First-principles data

Calculations on Si at the Cu Σ11 (332) symmetric tilt GB with [1-10] tilt axis (fcc) (substituting for Cu 3.3 Å from the boundary plane, one solute atom per 1.20 nm²) with r2SCAN (remark: this method missed its lab check) yield a segregation energy from a substitutional site in bulk Cu (negative if bound) of 0.02 eV.